Computed values

When a Ga atom (bonded to 4 O; 3.35 Å from the defect) at interstitial H (charge +1; as a hydroxyl; nearest metals Ga at 2.5 Å, Zn at 2.5 Å, In at 3.0 Å, Ga at 3.4 Å and In at 3.4 Å) in In-Ga-Zn oxide (amorphous, 1:4:1 metal atomic ratio) is calculated with HSE06 on r2SCAN geometries (remark: such values missed their lab check; a learned potential made the glass), the NQCC C_Q for Ga-71 is 20.3 MHz.
When MoO2Cl2 adsorbed on a full inhibitor layer of CF3C2H4SH (bound by CF3C2H4SH + OH* → C3H4SF3* + H2O; 2.7 per nm²) on a-Al2O3 (7.2 OH/nm²) (1.11 nm² cell) is calculated with optB88-vdW//r2SCAN+rVV10 (remark: not checked against measurements; one patch of a glass that a learned potential made; the slab has a lower form), the ΔE_ads for the molecularly adsorbed state (negative = stable) is -1.43 eV.
When the gas-phase abstraction Ru(CH2CHCHCH2)(PhEt) + Cl → Ru(cyclo[C(CH2CH2)CHCHCHCHCH])(CH2CHCHCH2) + HCl (PhEt: ethylbenzene) is calculated with ωB97X-D3(BJ), the ΔS‡ (298 K, 1 bar, doublet path, vs. separated reactants) is -128.6 J/(mol K) and the ΔZPVE from the separated reactants to the doublet TS is -18.8 kJ/mol.
We ran PBE0-D3(BJ)//ωB97X-D3(BJ) on the gas-phase dissociative ionization e⁻ + Sr(C5Me5) → Sr + C5Me5⁺ + 2 e⁻ (remark: not checked against measurements) and found that its thermodynamic threshold energy at 0 K is 9.34 eV.
When a single gas-phase pair of neutral Na and Sr atoms (lowest electronic state found, positive if the Sr end is positive) is calculated with scalar-relativistic r2SCAN, the net electric dipole at a pair distance of 3 Å is -0.28 D, the net electric dipole at a pair distance of 3.25 Å is -0.38 D and the net electric dipole at a pair distance of 3.5 Å is -0.45 D.
When an O atom (neighbours Zn at 1.94 Å (which has 4 O), Zn at 1.95 Å (4 O), In at 2.11 Å (5 O), Zn at 2.33 Å (5 O)) in amorphous InGaZnO4 (a-InGaZnO4) (defect-free, quenched sample 1) is calculated with LAK ΔSCF on r2SCAN geometries (remark: not checked against measurements; a learned potential made the glass), the ΔBE(O 1s) relative to the O mean in the defect-free film is 0.09 eV.
We ran GGA-PBEsol on a copper interstitial in β-Ga2O3 (space group C2/m) (in the lowest form on its migration path) (remark: not checked against measurements) and found that its lowest of the three principal elastic dipole components, charge +1, Fermi level pinned to the VBM (positive = lattice dilation) is 8.8 eV, its intermediate principal value of the force dipole tensor (elastic dipole, positive for dilation of the crystal) in the +1 charge state, EF at the valence band top is 10.9 eV and its elastic dipole tensor, max. principal value (q = +1, EF at VBM, > 0 for expansion) is 14.8 eV.
We ran HSE06-D3(BJ)//r2SCAN+rVV10 on the reaction Zn* + F* + HNMe2(g) → Zn(NMe2)* + HF(g) at a top Zn atom (originally bonded to 5 F) on ZnF2(110) (1.65 nm² cell) (remark: not checked against measurements) and found that its energy of reaction for ligand uptake is 1.12 eV.
When the second transition state in the aqueous cleavage of the Si-N bond of Si(NHSiH3)3-NH2 (a cluster model of silicon nitride) by water (helped by NH4⁺) (3 further explicit waters, etchant at 1 mol/L, associative path; at this point: Si-N breaks) is calculated with B3LYP-D4/C-PCM, the interatomic distance r(Si-N) for the bond to the departing group is 2.482 angstrom and the magnitude of the imaginary wavenumber is 107 cm-1.
We ran r2SCAN+rVV10 on the reaction SiMe2(NMe2)2 → SiMe2(NMe2)* + NMe2* (SiMe2(NMe2)2 = bis(dimethylamino)dimethylsilane) on pristine Pt(111) (1.07 nm² cell) (remark: not checked against measurements; its electronic state is in doubt) and found that its adsorbed-product state energy with respect to the isolated reactants (with annealing of the surface) is -2.64 eV.
We ran r2SCAN+rVV10 on a free-standing (110) film of 8 cation layers cut from monoclinic (P21/c) ZrO2 (with 1 H2O taken up on each face per 39 Å² cell) (remark: not checked against measurements) and found that its in-plane surface stress τ in the direction of the 5.29 Å cell vector (positive in tension) is -1.99 N/m, its diagonal component of the surface stress tensor perpendicular to the 5.29 Å lattice vector (tension taken as positive) is 0.39 N/m and its absolute in-plane shear surface stress parallel to the 5.29 Å cell edge is 0.19 N/m.
When one Ne atom in non-crystalline SiO2 of normal mass density from a bond-switching simulation (at one cell's bottleneck, in a ring of 8 Si and 8 O atoms, centred 2.15 Å from the nearest atom of the undisturbed glass, closest contact Ne to O 2.43 Å, at the transition state) is calculated with r2SCAN+rVV10 (remark: the glass is a bond-switching model), the maximum guest harmonic frequency in the frozen-host approximation is 270 cm-1 and the 2nd highest harmonic eigenfrequency of the guest with the glass immobilised is 110 cm-1.
We ran rev-vdW-DF2//r2SCAN+rVV10 on the etch step *Ti + *OH + HF(g) → *Ti-F + H2O(g) (HF turning OH into H2O; once the site has reacted with 1 HF) on pristine (001) facet of anatase TiO2 (1.28 nm² cell) (remark: not checked against measurements) and found that its reaction energy from the separated reactants to the separated products is 0.34 eV and its overall reaction energy at the most favorable site found, separated reactants to separated products is -0.23 eV.
When the nitrogen-hydrogen pair (N(Se)–H(i)) in 2H-WSe2 (2H polytype, at the measured lattice, charge 0, C3v symmetry, local vibrational mode: the highest of 5, mainly a stretch of N-H) is calculated with r²SCAN, the mode kinetic energy fraction on the defect H is 0.93, the mode kinetic energy fraction on the defect N is 0.07 and the tilt of the defect H atom's oscillation direction away from the c-axis is 0 degrees.
We ran PW6B95-D3(BJ) on a saddle from the learned potential OrbMol-v2 on the O-transfer channel of the gas-phase Co(CO)2(NO) + N2O reaction leading to CoO(CO)2(NO) + N2 (remark: not checked against measurements; DFT didn't confirm this saddle; spin-contaminated) and found that its electronic energy of the singlet transition state relative to the separated reactants is 176.5 kJ/mol and its transition-state electronic energy relative to the separated reactants (triplet path, step 2 of 2) is 106.2 kJ/mol.
When an interstitial boron impurity at the (011) twin plane of NiSi (MnP prototype) (1.51 solute atoms per nm²) is calculated with r²SCAN (remark: not checked against measurements), the lowest segregation energy relative to the same kind of site in bulk NiSi (negative if bound) is -0.50 eV.
When the reaction AsH3(g) → AsH2* + H* (dissociative adsorption; AsH2 goes to the Ge adatom and H to the Ge rest atom) at an adatom and the nearest rest atom (bare Ge and bare Ge) on adatom-reconstructed clean Ge(111)-2×2 (1.66 nm² cell) is calculated with transition-state theory on r2SCAN+rVV10 (remark: this method missed its lab check on barriers), the log10 of the reaction rate per free site in s⁻¹ from the gas at 1 Torr and 300 °C is 1.8, the log10 of the reaction rate per free site in s⁻¹ from the gas at 1 Torr and 400 °C is 1.9, the log10 of the reaction rate per free site in s⁻¹ from the gas at 1 Torr and 500 °C is 2.0, the lg(k/s⁻¹), adsorbed state → TS, at 300 °C is 8.8, the lg(k/s⁻¹), adsorbed state → TS, at 400 °C is 9.1 and the lg(k/s⁻¹), adsorbed state → TS, at 500 °C is 9.4.
When bis(cyclopentadienyl)dihydridomolybdenum adsorbed on a full inhibitor layer of acetylacetone (enol) (bound by Hacac → C5H7O2* + ½ H2; 2.7 per nm²), less one molecule per cell, on pristine W(110) (1.48 nm² cell, gas at 10 Pa) is calculated with transition-state theory on rev-vdW-DF2//r2SCAN+rVV10 (remark: not checked against measurements; with estimated vibrations), the log10(θ) at adsorption-desorption equilibrium for the intact molecule, 250 °C, reactions ignored is 0.0.
We ran G0W0@r2SCAN + r2SCAN relaxation energies on Si on O's site in wurtzite BeO (space group P63mc) (remark: the host's gap may be too narrow; not converged with the cell's size; not checked against measurements) and found that its double acceptor level (-/2-) above Ev is 7.56 eV.
We ran r2SCAN+rVV10 on the reaction Ru(chd)(CO)3 → Ru(chd)(CO)2* + CO* (Ru(chd)(CO)3 = tricarbonyl(1,3-cyclohexadiene)ruthenium) at a full inhibitor layer of ethanol (bound by EtOH → C2H5O* + ½ H2; 5.7 per nm²) on pristine Ru(0001) (1.57 nm² cell) (remark: not checked against measurements; a spectator ligand has slipped on or left its metal; the inhibitors move aside, over an unknown barrier) and found that its ΔE, separated reactants → adsorbed products is -2.06 eV.
We ran HSE06 (partly with r2SCAN force constants) + T-matrix and Boltzmann transport on a substitutional boron impurity at the antimony site in GaSb (charge -2, no free-carrier scattering, 1e20 defects/cm³, 300 K, relaxation-time approximation) (remark: the same calculation in r2SCAN missed its lab check on dopants that give free carriers; the defect's scattering is probably a little low) and found that its cut-off frequency below which phonon modes account for 50% of the lattice heat conduction is 1.1 THz and its phonon mean-free-path threshold below which 50% of heat conduction occurs is 620 nm.
When Si substituting for Ni at the coincidence interface of Pnma NiSi(010) with Ta-terminated WC-type TaN(0001) (one antisite atom per 1.42 nm², matched at 5:19 surface cells, rotated by 7.4°, TaN strained by 3.5% and -3%) is calculated with GGA-PBEsol (remark: the same calculation in r2SCAN missed its lab check; an idealized interface, with no sites tried inside the TaN; a lower, rearranged form on a fracture surface isn't counted; the conductor would break within itself first), the Rice–Wang change in the work of separation per antisite atom on the TaN fracture surface (negative if embrittling) is 0.22 eV.
When the gas-phase ion-pair formation e⁻ + S(OH)(OiPr) → S(OH)⁻ + OiPr⁺ (rearranged) + e⁻ is calculated with B2GP-PLYP-D3(BJ)//ωB97X-D3(BJ) (remark: not checked against measurements), the thermodynamic threshold energy at 0 K is 6.85 eV.
We ran r2SCAN + T-matrix and Boltzmann transport on a substitutional indium impurity at the aluminum site in cubic AlP (neutral, 1e20 defects/cm³) (remark: this method missed its lab check) and found that its mode-averaged phonon-defect scattering rate at 1 THz with only the interatomic force constants (IFCs) perturbed is 0.0059 ns⁻¹, its mode-averaged phonon-defect scattering rate at 1.5 THz with only the interatomic force constants (IFCs) perturbed is 0.039 ns⁻¹, its mode-averaged phonon-defect scattering rate at 2 THz with only the interatomic force constants (IFCs) perturbed is 0.19 ns⁻¹, its mode-averaged phonon-defect scattering rate at 3 THz with only the interatomic force constants (IFCs) perturbed is 4.0 ns⁻¹, its mode-averaged phonon-defect scattering rate at 4 THz with only the interatomic force constants (IFCs) perturbed is 30 ns⁻¹ and its mode-averaged phonon-defect scattering rate at 6 THz with only the interatomic force constants (IFCs) perturbed is 15 ns⁻¹.